compound  symmetry  theory  lattice constant a [Å]  lattice constant b [Å]  lattice constant c [Å]
ordered KTa$_{0.5}$Nb$_{0.5}$O$_3$  Cm  r2SCAN  5.673  5.664  8.000